Relaxed structures from a DFT study of interstitial N near the interface of amorphous Al2O3 on amorphous InGa3Zn2O8

They can include metastable forms and reference structures, such as a clean host or a free molecule. Learned potentials proposed many of the starting structures, and made any amorphous part.

A periodic cell (Al52Ga30In10NO158Zn20, net moment 1 μB), relaxed in r2SCAN:
271
Lattice="11 0 0 0 11 0 0 0 25.3497" pbc="T T T"
O 7.952 9.451 0.071
Ga 8.383 3.849 0.194
O 0.265 9.905 0.243
In 2.535 3.924 0.437
N 6.13 6.993 0.639
Zn 7.564 0.343 0.732
Zn 3.622 0.622 0.685
Ga 9.588 9.09 0.884
Ga 5.542 5.143 1.025
O 3.693 5.528 1.127
O 5.799 3.206 1.224
O 8.891 5.422 1.152
In 10.909 6.169 1.222
Ga 3.28 7.389 1.159
O 1.409 7.737 1.219
O 5.238 7.881 1.156
O 9.006 2.785 1.595
O 2.995 2.274 1.661
Zn 10.952 2.846 1.679
O 3.246 10.04 1.728
O 0.336 0.946 1.753
Zn 1.368 9.792 1.902
O 8.921 10.522 2.124
O 6.246 0.366 2.186
O 0.767 4.464 2.311
O 9.769 7.78 2.281
Ga 5.988 2.099 2.651
Zn 8.159 6.395 2.727
O 5.846 5.565 2.897
O 3.659 7.768 3.028
Ga 10.207 0.37 3.144
Zn 8.694 3.66 3.247
O 7.159 7.953 3.255
Ga 2.773 1.99 3.442
Ga 5.454 7.346 3.48
Ga 3.706 9.771 3.493
In 7.194 9.984 3.479
O 0.288 9.814 3.588
O 4.59 2.536 3.885
O 7.247 2.483 3.937
O 0.826 6.689 3.929
Ga 10.595 8.054 3.928
Zn 4.664 4.59 3.988
O 2.758 0.308 4.093
Ga 1.186 4.786 4.085
O 9.954 1.846 4.271
O 8.662 5.231 4.267
O 5.303 9.691 4.39
O 1.694 2.921 4.557
Zn 2.595 7.139 4.619
O 2.998 5.197 4.766
O 8.587 10.678 4.911
Zn 1.47 10.387 5.128
Ga 8.243 1.518 5.2
O 2.815 8.949 5.226
O 5.051 7.23 5.311
Ga 5.421 2.438 5.592
O 9.946 7.999 5.617
O 5.848 4.245 5.668
O 0.439 4.654 5.833
Zn 10.663 2.851 5.871
O 6.582 1.111 6.081
Ga 4.518 8.87 6.067
In 7.779 4.977 6.178
O 8.705 2.842 6.503
In 2.375 3.861 6.548
Zn 4.762 5.816 6.503
Zn 10.69 6.33 6.545
In 9.083 9.585 6.69
O 0.417 10.325 6.679
O 3.981 2.428 6.754
O 4.505 10.46 7.06
O 7.056 9.165 7.228
O 0.931 2.412 7.442
O 1.321 7.07 7.367
Ga 6.289 10.815 7.421
O 9.151 5.721 7.468
O 6.293 5.986 7.704
Ga 0.81 8.748 7.707
Zn 1.495 0.535 7.781
O 3.548 5.086 7.79
O 4.161 8.067 7.908
O 8.812 0.249 8.106
Ga 4.421 1.935 8.465
In 8.037 2.232 8.504
O 10.088 8.815 8.453
O 6.118 1.206 8.696
Zn 2.818 6.704 8.697
In 6.16 7.831 8.802
O 1.954 9.627 8.804
Ga 3.83 9.811 8.768
O 3.141 0.761 8.95
Ga 5.487 4.83 9.028
Ga 0.37 2.728 9.208
O 7.147 3.995 9.178
Zn 8.777 5.136 9.248
O 9.663 3.235 9.538
O 5.508 9.74 9.649
O 0.218 0.886 9.745
O 4.506 3.309 9.68
O 1.606 3.952 9.824
Ga 9.566 10.942 9.804
Ga 9.499 7.913 9.922
O 4.885 6.298 10.012
O 7.771 7.348 10.002
Zn 1.864 0.064 10.379
O 10.042 6.228 10.381
Zn 6.317 0.265 10.57
O 8.206 1.027 10.585
O 2.039 6.947 10.571
Ga 3.077 3.36 10.827
O 9.811 9.482 10.987
In 0.726 5.392 11.189
O 3.008 9.791 11.224
O 2.459 1.753 11.508
In 9.174 2.61 11.678
Zn 7.888 6.311 11.736
Ga 4.495 6.353 11.804
Ga 2.209 8.285 11.853
O 3.541 4.681 12.05
O 5.326 1.034 12.057
O 0.015 3.535 12.075
O 8.223 4.463 12.146
Zn 3.683 0.162 12.463
O 6.129 6.885 12.452
O 10.304 1.045 12.808
Ga 1.076 1.543 12.772
Ga 9.888 9.126 12.845
O 3.52 7.493 12.943
O 8.554 7.837 12.974
O 0.666 8.349 12.979
O 0.688 5.662 13.289
O 1.99 0.031 13.45
Ga 6.209 1.863 13.4
Ga 6.799 8.244 13.549
O 8.054 2.114 13.623
O 6.009 3.674 13.672
Al 0.191 4.074 13.849
Zn 4.126 4.113 13.762
Al 7.853 4.092 13.831
O 6.621 10.041 13.769
O 1.41 2.786 14.024
Al 0.753 7.086 14.264
O 9.749 10.025 14.446
Ga 9.478 0.942 14.576
O 9.567 4.033 14.59
O 7.534 5.606 14.797
Al 3.794 7.519 14.788
O 4.244 5.716 14.985
O 5.558 1.361 15.115
O 5.814 7.624 15.091
O 3.448 9.318 15.068
Al 2.073 10.476 15.099
O 2.148 6.84 15.257
O 10.393 7.29 15.331
Al 6.527 10.847 15.306
O 3.35 3.441 15.507
Al 5.912 5.801 15.617
Al 8.832 6.496 15.709
Al 1.551 2.521 15.796
O 0.887 4.314 15.836
Al 2.586 5.156 15.836
O 8.115 0.383 15.908
O 10.602 1.916 15.868
O 2.366 0.955 16.01
Al 10.014 9 15.954
O 0.759 9.654 16.005
O 8.325 8.214 16.078
Al 4.859 2.707 16.154
Al 9.882 3.574 16.367
O 5.879 4.139 16.476
O 5.816 9.81 16.515
Al 6.661 8.218 16.738
Al 4.149 9.365 16.717
O 8.184 2.89 16.945
O 9.08 5.199 16.928
O 4.143 7.655 17.008
O 6.762 6.378 17.18
Al 7.403 4.444 17.352
Al 8.072 1.227 17.468
O 4.421 1.954 17.647
O 2.689 5.315 17.585
O 3.002 10.208 17.628
O 1.674 2.584 17.738
Al 1.254 9.633 17.733
Al 2.801 1.033 17.883
Al 2.976 6.986 18.137
O 10.301 9.132 18.06
O 10.454 3.487 18.169
O 1.516 7.973 18.218
O 6.649 0.632 18.327
Al 1.322 4.348 18.328
O 1.027 0.223 18.541
O 9.493 0.843 18.45
Al 0.055 1.818 18.498
O 6.973 8.549 18.464
O 0.252 5.743 18.578
Al 9.592 5.069 18.932
Al 7.371 6.848 18.934
Al 10.878 7.449 18.943
O 7.634 4.789 19.078
O 9.121 6.879 19.084
Al 5.248 1.569 19.195
Al 9.595 10.275 19.305
Al 6.496 10.064 19.385
O 4.83 9.362 19.628
O 3.496 0.956 19.654
O 3.576 6.809 19.768
O 6.066 2.92 20.123
O 2.023 4.253 20.056
O 6.075 6.447 20.087
O 0.615 1.906 20.21
O 8.102 10.143 20.191
Al 1.145 0.158 20.436
Al 6.276 4.706 20.511
O 5.807 0.468 20.61
O 9.922 4.681 20.648
Al 5.027 7.849 20.627
O 2.251 9.739 20.587
O 0.326 7.489 20.663
O 10.596 10.329 20.722
Al 3.919 10.501 20.66
Al 3.077 5.503 20.818
Al 1.45 3.019 21.224
O 4.504 4.637 21.427
Al 6.681 1.816 21.471
Al 0.2 5.793 21.499
Al 1.861 8.147 21.526
O 6.403 8.629 21.524
Al 7.755 9.607 21.843
O 8.362 2.348 21.944
O 1.934 6.242 21.927
O 3.728 8.159 21.909
O 7.31 4.874 22.007
Al 8.996 4.202 22.116
O 1.145 0.418 22.238
O 2.821 2.443 22.24
O 0.561 3.96 22.38
Al 10.765 10.201 22.547
O 4.033 10.93 22.477
Al 4.243 3.398 22.67
O 9.96 5.993 22.743
O 9.248 9.082 22.652
O 7.226 0.121 22.818
O 5.722 2.442 22.834
Al 2.604 0.823 23.041
O 0.928 8.832 23.019
Al 8.565 1.377 23.445
Al 6.701 5.733 23.445
Al 9.438 7.478 23.435
Al 4.271 7.919 23.545
Al 5.496 10.836 23.511
O 5.156 6.443 23.584
O 10.074 0.5 23.831
O 7.76 7.114 23.828
O 9.362 3.733 23.911
Al 0.123 3.966 24.051
O 5.508 9.154 24.076
O 4.126 3.504 24.43
O 2.174 0.543 24.693
O 2.935 8.024 24.69
Al 5.798 2.624 24.751
O 6.73 4.472 24.754
Al 6.839 8.257 24.823
Al 1.124 8.393 24.778
O 5.193 0.881 24.903
O 7.612 1.905 24.86
O 10.349 7.693 24.947
O 0.971 5.169 25.004
O 0.587 2.597 25.082
Al 0.456 0.757 25.201

A periodic cell (Al52Ga30In10NO158Zn20, net moment 1 μB), relaxed in r2SCAN:
271
Lattice="11 0 0 0 11 0 0 0 25.3497" pbc="T T T"
Ga 8.24 3.602 0.036
O 7.869 9.343 0.211
O 0.27 9.9 0.271
In 2.61 4.009 0.383
Zn 7.396 0.232 0.67
Zn 3.591 0.755 0.655
O 5.61 7.305 0.767
N 7.846 5.266 0.894
Ga 3.555 7.367 0.984
Ga 9.575 9.117 0.966
Ga 5.818 5.345 1.094
O 3.844 5.492 1.133
O 5.859 3.241 1.166
O 1.584 7.771 1.202
In 0.063 6.293 1.38
Zn 0.067 2.917 1.606
O 9.141 2.992 1.57
O 8.783 5.856 1.624
O 0.377 1.003 1.709
O 2.961 2.378 1.66
O 3.295 10.211 1.749
Zn 1.454 9.785 1.874
O 8.949 10.598 2.145
O 6.228 0.409 2.219
O 0.698 4.542 2.424
O 9.938 7.909 2.42
Ga 6.06 2.178 2.612
O 3.921 7.902 2.796
O 5.964 5.628 2.987
Ga 10.277 0.464 3.102
Zn 8.766 3.757 3.257
O 7.238 8.131 3.26
Ga 2.826 2.088 3.446
Zn 8.409 6.685 3.405
Ga 5.595 7.4 3.418
Ga 3.831 9.935 3.467
In 7.255 10.148 3.549
O 0.417 9.962 3.607
O 7.337 2.527 3.89
O 4.657 2.613 3.856
O 0.967 6.784 3.903
Zn 4.723 4.633 3.952
Ga 10.824 8.221 4.021
Ga 1.252 4.864 4.149
O 2.898 0.443 4.166
O 10.021 1.914 4.264
Zn 2.818 7.195 4.349
O 5.375 9.821 4.448
O 8.776 5.197 4.498
O 1.76 2.997 4.598
O 3.08 5.261 4.754
O 8.66 10.753 4.977
O 2.883 8.998 5.054
Ga 8.313 1.598 5.195
O 5.045 7.301 5.222
Zn 1.6 10.503 5.153
Ga 5.428 2.483 5.585
O 9.992 8.029 5.619
O 5.884 4.271 5.694
Zn 10.723 2.91 5.867
O 0.514 4.719 5.888
Ga 4.521 8.92 6.027
O 6.621 1.18 6.053
In 7.785 4.932 6.385
Zn 4.784 5.886 6.423
O 8.777 2.856 6.537
In 2.425 3.886 6.585
Zn 10.717 6.362 6.608
In 9.136 9.624 6.719
O 0.517 10.326 6.683
O 4.009 2.443 6.77
O 4.502 10.499 7.048
O 7.094 9.223 7.233
Ga 6.293 10.855 7.335
O 1.355 7.08 7.433
O 0.956 2.445 7.464
O 9.199 5.785 7.565
O 6.287 6.089 7.658
Ga 0.861 8.764 7.745
Zn 1.515 0.57 7.813
O 3.646 5.113 7.787
O 4.175 8.106 7.853
O 8.909 0.273 8.125
Ga 4.462 1.942 8.479
In 8.063 2.206 8.513
O 10.129 8.824 8.463
O 6.145 1.177 8.685
Zn 2.876 6.736 8.718
In 6.18 7.875 8.798
Ga 3.854 9.832 8.757
O 7.134 4.03 8.919
Ga 5.433 4.87 8.93
O 1.989 9.639 8.856
O 3.168 0.782 8.965
Ga 0.374 2.75 9.229
Zn 8.8 5.129 9.313
O 9.655 3.243 9.562
O 4.541 3.32 9.689
O 5.488 9.72 9.688
O 0.25 0.91 9.775
O 1.629 3.965 9.826
Ga 9.604 10.951 9.836
Ga 9.516 7.91 9.918
O 4.872 6.322 9.982
O 7.785 7.354 9.995
Zn 1.905 0.08 10.406
O 10.047 6.243 10.453
Zn 6.324 0.244 10.573
O 8.212 1.024 10.588
O 2.068 6.956 10.592
Ga 3.1 3.354 10.828
O 9.823 9.478 10.996
In 0.761 5.401 11.205
O 3.016 9.798 11.273
O 2.478 1.762 11.534
In 9.185 2.595 11.699
Zn 7.899 6.32 11.741
Ga 4.485 6.36 11.783
Ga 2.214 8.293 11.882
O 5.327 1.029 12.049
O 3.539 4.688 12.044
O 0.02 3.539 12.066
O 8.195 4.445 12.114
O 6.124 6.882 12.429
Zn 3.699 0.149 12.508
O 10.307 1.041 12.812
Ga 1.084 1.532 12.785
Ga 9.885 9.11 12.851
O 3.522 7.481 12.958
O 8.541 7.834 12.977
O 0.662 8.338 12.996
O 0.694 5.651 13.305
Ga 6.201 1.856 13.398
O 1.988 0.027 13.473
Ga 6.777 8.234 13.541
O 8.045 2.103 13.616
O 5.998 3.667 13.66
Al 0.178 4.064 13.841
Zn 4.115 4.112 13.759
Al 7.838 4.086 13.812
O 6.59 10.03 13.761
O 1.388 2.779 14.037
Al 0.743 7.075 14.281
O 9.738 10.016 14.444
Ga 9.464 0.929 14.579
O 9.553 4.016 14.571
O 7.521 5.599 14.774
Al 3.783 7.503 14.801
O 4.229 5.7 14.991
O 5.538 1.35 15.104
O 5.795 7.607 15.082
O 3.424 9.301 15.08
Al 2.051 10.46 15.12
O 2.135 6.824 15.272
O 10.373 7.277 15.333
Al 6.501 10.832 15.301
O 3.331 3.427 15.503
Al 5.902 5.781 15.606
Al 8.808 6.486 15.706
Al 1.523 2.503 15.809
Al 2.569 5.136 15.841
O 8.093 0.361 15.897
O 10.582 1.899 15.872
O 0.862 4.294 15.862
O 2.341 0.942 16.023
Al 9.992 8.988 15.954
O 0.731 9.642 16.021
O 8.304 8.207 16.067
Al 4.836 2.69 16.151
Al 9.869 3.563 16.362
O 5.868 4.118 16.463
O 5.787 9.793 16.506
Al 6.639 8.203 16.724
Al 4.123 9.348 16.732
O 8.17 2.861 16.927
O 9.061 5.178 16.907
O 4.126 7.635 17.011
O 6.758 6.36 17.158
Al 7.396 4.415 17.334
Al 8.051 1.202 17.46
O 4.395 1.93 17.638
O 2.671 5.293 17.588
O 2.963 10.187 17.631
O 1.641 2.562 17.754
Al 1.219 9.613 17.755
Al 2.772 1.013 17.895
Al 2.95 6.965 18.136
O 10.273 9.106 18.075
O 10.415 3.464 18.18
O 1.489 7.948 18.222
O 6.629 0.598 18.31
Al 1.292 4.334 18.319
O 6.957 8.529 18.446
O 9.454 0.808 18.465
Al 0.014 1.797 18.512
O 0.987 0.208 18.561
O 0.217 5.722 18.565
Al 7.35 6.827 18.913
Al 10.851 7.421 18.95
Al 9.57 5.043 18.954
O 7.625 4.75 19.058
O 9.093 6.849 19.089
Al 5.221 1.521 19.178
Al 9.545 10.235 19.32
Al 6.471 10.037 19.374
O 3.492 0.908 19.641
O 4.809 9.325 19.605
O 3.541 6.783 19.769
O 1.977 4.243 20.045
O 6.027 6.405 20.017
O 6.05 2.877 20.087
O 0.541 1.887 20.236
O 8.06 10.071 20.213
Al 1.069 0.137 20.46
Al 6.244 4.671 20.454
O 5.798 0.415 20.59
Al 4.996 7.804 20.595
O 2.182 9.724 20.559
O 9.911 4.67 20.682
O 0.29 7.468 20.671
O 10.53 10.288 20.75
Al 3.868 10.434 20.655
Al 3.04 5.477 20.817
Al 1.384 3.03 21.214
Al 6.653 1.768 21.426
O 4.47 4.568 21.371
Al 1.828 8.134 21.519
O 6.367 8.53 21.539
Al 0.165 5.807 21.564
O 3.692 8.229 21.845
O 8.316 2.302 21.926
O 7.296 4.888 21.918
O 1.927 6.256 21.933
Al 7.711 9.517 21.869
O 2.759 2.375 22.149
Al 8.929 4.151 22.092
O 1.089 0.357 22.256
O 0.603 4.021 22.408
O 3.996 10.904 22.47
Al 4.194 3.3 22.576
Al 10.717 10.127 22.573
O 9.189 9 22.72
O 7.216 0.056 22.818
O 5.634 2.29 22.775
O 9.928 6.012 22.815
Al 2.558 0.795 23.015
O 0.907 8.792 23.042
Al 8.543 1.284 23.399
Al 6.611 5.694 23.365
O 5.095 6.451 23.408
Al 4.301 7.962 23.449
Al 5.47 10.861 23.495
Al 9.333 7.43 23.589
O 10.043 0.432 23.831
O 9.347 3.695 23.848
O 7.649 7.026 24.039
Al 0.092 3.997 24.062
O 5.499 9.178 24.088
O 3.998 3.368 24.33
O 6.543 4.288 24.436
O 2.993 8.048 24.632
O 2.166 0.53 24.679
Al 5.697 2.66 24.699
O 7.638 1.83 24.845
Al 1.157 8.396 24.797
O 5.227 0.874 24.933
O 0.579 2.59 25.013
Al 6.657 8.181 25.009
O 0.92 5.171 25.098
O 10.331 7.674 25.06
Al 0.447 0.757 25.182

A periodic cell (Al52Ga30In10NO158Zn20, net moment 1 μB), relaxed in r2SCAN:
271
Lattice="11 0 0 0 11 0 0 0 25.3497" pbc="T T T"
Ga 8.221 3.847 0.178
O 7.827 9.384 0.196
O 0.317 9.945 0.287
Zn 7.226 0.242 0.525
In 2.763 3.875 0.491
Zn 3.679 0.641 0.631
O 5.614 7.297 0.726
Ga 9.565 9.133 0.888
Ga 3.604 7.36 0.965
Ga 5.867 5.351 1.102
O 3.883 5.48 1.131
O 5.868 3.239 1.187
O 7.832 5.4 1.213
O 1.624 7.814 1.198
O 9.222 3.105 1.542
Zn 0.108 2.939 1.639
O 3.09 2.225 1.7
In 0.261 6.372 1.722
O 3.333 10.117 1.72
O 0.406 1.023 1.75
Zn 1.472 9.792 1.894
O 8.991 10.531 2.145
O 6.215 0.372 2.201
O 1.093 4.442 2.358
O 9.792 7.777 2.352
Ga 6.027 2.134 2.608
Zn 8.18 6.433 2.824
O 3.903 7.837 2.826
O 5.903 5.639 3.014
Ga 10.288 0.414 3.107
Zn 8.657 3.776 3.202
O 7.24 8.049 3.242
Ga 2.853 1.985 3.481
Ga 5.581 7.405 3.531
Ga 3.835 9.84 3.451
In 7.271 10.071 3.47
O 0.362 9.842 3.583
O 7.35 2.479 3.846
O 0.849 6.717 3.828
O 4.66 2.566 3.893
Zn 4.7 4.595 3.957
Ga 10.612 8.15 4.009
O 2.858 0.317 4.139
Ga 1.329 4.723 4.163
O 10.041 1.844 4.286
O 8.751 5.281 4.326
Zn 2.734 7.15 4.333
O 5.383 9.71 4.418
O 1.816 2.903 4.654
O 3.067 5.256 4.767
O 8.626 10.699 4.955
O 2.863 8.908 5.081
Zn 1.551 10.379 5.131
Ga 8.306 1.552 5.167
O 5.067 7.257 5.311
Ga 5.434 2.463 5.616
O 5.896 4.251 5.673
O 10.012 8.013 5.688
Zn 10.696 2.857 5.893
O 0.507 4.667 5.855
O 6.615 1.143 6.035
Ga 4.496 8.871 6.056
In 7.809 4.982 6.221
O 8.738 2.858 6.492
Zn 4.787 5.823 6.473
Zn 10.734 6.317 6.621
In 2.408 3.844 6.65
In 9.119 9.626 6.728
O 0.493 10.309 6.679
O 4.021 2.433 6.798
O 4.492 10.464 7.04
O 7.092 9.205 7.257
Ga 6.28 10.834 7.336
O 1.343 7.058 7.44
O 0.942 2.416 7.477
O 9.189 5.71 7.505
O 6.309 6.023 7.689
Ga 0.834 8.743 7.742
Zn 1.513 0.537 7.807
O 3.615 5.091 7.81
O 4.166 8.083 7.891
O 8.911 0.289 8.113
Ga 4.464 1.927 8.508
In 8.06 2.225 8.496
O 10.111 8.827 8.475
O 6.151 1.172 8.671
Zn 2.867 6.717 8.734
In 6.174 7.849 8.801
O 1.974 9.631 8.836
Ga 3.847 9.816 8.776
O 3.169 0.759 8.965
Ga 5.475 4.845 8.997
O 7.141 3.996 9.099
Ga 0.374 2.73 9.25
Zn 8.774 5.138 9.284
O 9.661 3.235 9.55
O 4.532 3.308 9.707
O 5.495 9.717 9.683
O 0.245 0.893 9.783
O 1.628 3.958 9.818
Ga 9.593 10.951 9.831
Ga 9.51 7.912 9.935
O 4.874 6.308 9.999
O 7.785 7.328 9.99
Zn 1.895 0.069 10.406
O 10.065 6.233 10.388
Zn 6.332 0.239 10.572
O 8.208 1.021 10.586
O 2.071 6.95 10.599
Ga 3.089 3.357 10.84
O 9.808 9.481 11
In 0.749 5.398 11.197
O 3.019 9.79 11.254
O 2.467 1.757 11.524
In 9.173 2.606 11.687
Zn 7.874 6.317 11.744
Ga 4.471 6.366 11.796
Ga 2.207 8.295 11.883
O 5.324 1.029 12.041
O 0.017 3.539 12.06
O 8.209 4.461 12.125
O 3.525 4.692 12.051
O 6.112 6.895 12.432
Zn 3.696 0.149 12.497
O 10.298 1.046 12.808
Ga 1.075 1.531 12.779
Ga 9.876 9.12 12.856
O 3.514 7.494 12.963
O 8.534 7.84 12.971
O 0.653 8.347 12.989
O 0.677 5.662 13.293
Ga 6.196 1.863 13.389
O 1.986 0.024 13.459
Ga 6.773 8.246 13.541
O 8.039 2.112 13.609
O 5.996 3.676 13.646
Al 0.18 4.072 13.843
Zn 4.115 4.117 13.762
Al 7.838 4.092 13.814
O 6.591 10.042 13.757
O 1.393 2.782 14.022
Al 0.735 7.083 14.274
O 9.733 10.026 14.447
Ga 9.46 0.94 14.576
O 9.55 4.021 14.569
O 7.518 5.608 14.773
Al 3.778 7.519 14.811
O 4.225 5.713 14.986
O 5.533 1.36 15.098
O 5.794 7.619 15.082
O 3.43 9.319 15.079
Al 2.056 10.473 15.114
O 2.128 6.837 15.265
O 10.369 7.291 15.33
Al 6.5 10.844 15.298
O 3.33 3.438 15.499
Al 5.898 5.794 15.601
Al 8.805 6.5 15.702
Al 1.528 2.519 15.796
O 0.863 4.311 15.825
Al 2.566 5.15 15.832
O 8.09 0.379 15.893
O 10.584 1.911 15.864
O 2.346 0.958 16.011
Al 9.993 9.002 15.958
O 0.735 9.654 16.012
Al 4.834 2.699 16.148
O 8.302 8.219 16.067
Al 9.861 3.569 16.352
O 5.863 4.128 16.452
O 5.791 9.803 16.504
Al 6.639 8.213 16.725
Al 4.126 9.365 16.735
O 8.166 2.877 16.922
O 9.057 5.19 16.904
O 4.112 7.648 16.996
O 6.748 6.369 17.155
Al 7.385 4.428 17.33
Al 8.043 1.218 17.458
O 4.399 1.949 17.641
O 2.665 5.307 17.578
O 2.966 10.212 17.624
O 1.644 2.585 17.736
Al 1.224 9.636 17.744
Al 2.774 1.038 17.888
Al 2.944 6.978 18.13
O 10.273 9.134 18.062
O 10.424 3.489 18.16
O 1.491 7.974 18.223
O 6.625 0.612 18.306
Al 1.29 4.352 18.32
O 9.459 0.837 18.447
O 6.942 8.532 18.449
O 0.988 0.229 18.544
Al 0.018 1.817 18.489
O 0.224 5.754 18.543
Al 9.568 5.078 18.902
Al 7.341 6.832 18.916
Al 10.846 7.451 18.934
O 7.615 4.771 19.051
O 9.089 6.878 19.05
Al 5.229 1.547 19.188
Al 9.554 10.272 19.311
Al 6.46 10.041 19.375
O 3.47 0.947 19.641
O 4.785 9.333 19.577
O 3.544 6.787 19.757
O 1.972 4.258 20.045
O 6.036 6.415 20.045
O 6.076 2.866 20.116
O 0.553 1.911 20.208
O 8.063 10.118 20.187
Al 1.081 0.167 20.444
Al 6.246 4.663 20.47
O 5.763 0.412 20.574
O 9.899 4.733 20.628
Al 4.995 7.824 20.584
O 2.186 9.754 20.558
Al 3.876 10.469 20.632
O 0.269 7.505 20.663
O 10.537 10.332 20.744
Al 3.037 5.492 20.815
Al 1.384 3.038 21.208
O 4.468 4.58 21.363
Al 6.706 1.705 21.47
Al 0.131 5.84 21.526
Al 1.814 8.168 21.51
O 6.366 8.607 21.499
O 3.68 8.226 21.834
O 8.369 2.34 21.866
O 7.303 4.89 21.938
O 1.89 6.256 21.913
Al 7.71 9.605 21.855
Al 8.957 4.179 22.042
O 1.091 0.419 22.246
O 2.761 2.437 22.188
O 0.476 3.968 22.365
O 3.994 10.94 22.453
Al 4.23 3.325 22.589
Al 10.71 10.201 22.574
O 9.186 9.072 22.706
O 7.173 0.139 22.75
O 5.701 2.367 22.785
O 9.88 6.008 22.791
Al 2.566 0.83 23.009
O 0.914 8.851 23.025
Al 6.641 5.744 23.356
O 5.103 6.452 23.367
Al 4.288 7.952 23.434
Al 5.486 10.848 23.437
Al 8.722 1.66 23.502
Al 9.34 7.479 23.552
O 9.301 3.526 23.837
O 10.089 0.553 23.879
Al 0.062 3.914 24.039
O 7.659 7.08 24.005
O 5.483 9.177 24.061
O 4.097 3.365 24.352
O 6.622 4.415 24.552
O 2.987 8.038 24.619
O 2.213 0.545 24.678
Al 5.799 2.665 24.696
O 1.342 5.205 24.792
Al 1.148 8.436 24.783
O 5.304 0.84 24.912
O 7.616 1.942 24.892
O 10.325 7.806 24.995
Al 6.652 8.197 24.983
O 0.708 2.631 25.063
Al 0.504 0.781 25.216
N 0.046 5.238 25.339
